* CuNi3V4Te8 (Pm): r2SCAN+rVV10 calculated bandgap 0.00 eV
* Ca2Y2MnFeZr2O12 (Cc): HSE06 hybrid DFT calculated bandgap 2.54 eV